{"compound": "aminated monoclinic HfO2(001), with 3.8 bridging NH2 and 3.8 bridging OH per nm², then modified (added HCl: 1.9 per nm²)", "system": "recoil ejection of HfCl from the surface, HfCl with its shared ligands kicked outward normal to the surface, its Hf bonded to 6 surface O atoms and its Cl atoms making 1 bonds to surface Hf, Hf 3.18 Å under the uppermost atom, 1.06 nm², 0 K", "method": "r2SCAN molecular dynamics", "remark": "not checked against measurements; may be off, as the trajectory didn't conserve energy well; it passes close to another atom; the threshold for a recoil of one of its atoms alone could be quite different", "threshold energy for recoil ejection of Hf in the form of HfCl(OH)3 [eV]": 24.5}
{"compound": "Ge(100)-(2×1) with each dimer carrying OH on one atom and H on the other, OH always on the same side of the row", "system": "reaction O-H* + ZrCp(NMe2)3 → O-Zr(C5H5)(NMe2)2* + HNMe2 (first ligand exchange), A = 1.28 nm² per surface cell", "method": "r2SCAN+rVV10", "remark": "not checked against measurements", "E_ads of the unreacted molecule (negative = bound) [eV]": -1.06, "overall reaction energy, from separated reactants to separated products [eV]": -1.52, "reaction energy at the most stable site found, from separated reactants to separated products [eV]": -1.65, "reaction energy to the adsorbed product state, referenced to the separated reactants, before desorption [eV]": -2.34, "E_des of the gaseous product [eV]": 0.82}
{"compound": "magnesium oxide (MgO)", "system": "N_{O} center, defect charge of -1", "method": "r2SCAN + T-matrix", "remark": "not checked against measurements; the defect's scattering is probably a little low; a charged defect's resonance can depend on the cell's size", "lowest resonant phonon-scattering frequency, sharp or broad, from the scattering phase shifts [THz]": 9.7}
{"compound": "alpha-cristobalite SiO2 (101) surface carrying 4.9 × 10¹⁴ single silanols/cm²", "system": "band of the Si-O stretch of OH bonded to Hf and Si (mixed with the torsion of OH bonded to Si; 2 modes per cell) at the reacting site before the step Hf-O-H* + SiH(NMe2)3 → Hf-O-SiH(NMe2)2* + HNMe2 (earlier: HfCl4 binds at O-H and loses Cl as HCl, then H2O replaces the grafted group's Cl with OH, releasing HCl (three times)), in-plane cell area of 1.6 nm²", "method": "PBEsol", "average length of the stretching bonds [angstrom]": 1.679}
{"compound": "amorphous In-Ga-Zn oxide (In:Ga:Zn = 3:1:1)", "system": "O atom (neighbours In at 2.12 Å (which has 4 O), In at 2.13 Å (4 O), In at 2.28 Å (6 O), In at 2.40 Å (6 O); 2.31 Å from the defect) at an O vacancy (charge +2; the missing O was bonded to 2 In and 2 Zn; nearest metals Zn at 2.1 Å, In at 2.2 Å, In at 2.4 Å, Zn at 3.1 Å and In at 3.8 Å)", "method": "r2SCAN", "remark": "not checked against measurements; a learned potential made the glass; without the cell's charged background, about 0.2 eV higher per unit of positive charge; with the core hole its sign may differ", "initial-state contribution to the O 1s binding energy shift from the average over O atoms in the defect-free film [eV]": 1.04, "initial-state ΔBE(O 1s) vs. the same atom without the defect [eV]": 0.93}
{"compound": "monoclinic arsenic triselenide", "system": "Au_{As} center, site 4e (3 × Se, mean bond length 2.43 Å)", "method": "r2SCAN+rVV10 with HSE06 band edges", "lowest stable defect charge state [e]": -2}
{"compound": "clean TiN(100) slab", "system": "Zn atom (bonded to 2 C, and to N of the surface) of intact adsorbed ZnMe2, coverage 0.86 × 10¹⁴ cm⁻²", "method": "PBEsol ΔSCF on r2SCAN+rVV10 geometries", "remark": "not checked against measurements", "core-level Zn 2p3/2 binding-energy shift (relative to Zn bonded to 2 C in gaseous ZnMe2, after adding the adsorbate-free surface's work function) [eV]": -3.78}
{"compound": "non-crystalline In–Ga–Zn oxide with [In]:[Ga]:[Zn] = 2:3:1", "system": "Zn atom (bonded to 4 O; 3.47 Å from the defect) at an O vacancy holding one H (charge +1; as H on metal; the missing O was bonded to 2 In and 2 Ga; nearest metals Ga at 1.9 Å, Ga at 2.2 Å, In at 2.4 Å, In at 2.4 Å and Zn at 3.5 Å)", "method": "r2SCAN", "remark": "such values missed their lab check; a learned potential made the glass", "⁶⁷Zn C_Q [MHz]": 26.2, "quadrupole asymmetry parameter η": 0.86}